Calculated properties

tetragonal MnPt8 (I4/mmm), shear strain of +4.5% between the [100] and [001] directions / DFT-r2SCAN / N(E) within ~0.2 eV of EF 0.956 states/eV per atom / near-EF spin polarization 14.83 % / maximum local spin moment 4.113 Bohr magnetons / E_strain 10.46 meV per atom / shear stress 4.893 GPa
tetragonal TiTaSi (P4/nmm) / MS2 / N(E) within ~0.2 eV of EF 0.525 states/eV per atom
kotulskite (PdTe) (P63/mmc), +2.4% uniaxial strain along [1-100] / DFT-PBEsol / N(E) within ~0.2 eV of EF 0.508 states/eV per atom / E_strain 2.393 meV per atom / stress along the uniaxial loading direction (positive for tension) 1.538 GPa
monoclinic CoSi (C2/m) / DFT (LDA) / N(E) within ~0.2 eV of EF 0.734 states/eV per atom / mean Fermi velocity ⟨vF⟩ 3.524 10⁵ m/s
tetragonal Ti2NiB2 (P4/mbm), lattice fixed to that of Ti2RuB2 / vdW-DF-cx / N(E) within ~0.2 eV of EF 0.877 states/eV per atom
orthorhombic ordered SrZn2In0.5Ga0.5Ge (Amm2) / PBEsol+D3(BJ) / N(E) within ~0.2 eV of EF 0.244 states/eV per atom
SrTiPt2Al (I-4m2) / DFT-r2SCAN / N(E) within ~0.2 eV of EF 0.959 states/eV per atom / polarization-averaged intraband plasma energy 3.013 eV / ωp (basal plane) 3.390 eV / bare c-axis plasma frequency ωp,c 2.060 eV / direction-averaged ρλ 16.02 10⁻¹⁶ Ω m² / bulk resistivity × MFP, basal plane 12.64 10⁻¹⁶ Ω m²
cubic InNiSn (F-43m) / BLYP / N(E) within ~0.2 eV of EF 0.453 states/eV per atom / mean Fermi velocity ⟨vF⟩ 8.229 10⁵ m/s
tetragonal TaAlW6 (P4/mmm) / DFT-HSE06 (remark: doubtful) / N(E) within ~0.2 eV of EF 0.565 states/eV per atom
PdCoO2 delafossite, shear strain of +3.6% between the [11-20] and [1-100] directions / DFT (LDA) / N(E) within ~0.2 eV of EF 0.258 states/eV per atom / mean Fermi velocity ⟨vF⟩ 3.443 10⁵ m/s
trigonal ordered Sn0.25Si0.25Ge0.5 (P3m1), at a pressure of 4.5 GPa / DFT-r2SCAN / N(E) within ~0.2 eV of EF 0.061 states/eV per atom
cubic Zr6InSi (Pm-3) / rev-vdW-DF2 / N(E) within ~0.2 eV of EF 1.337 states/eV per atom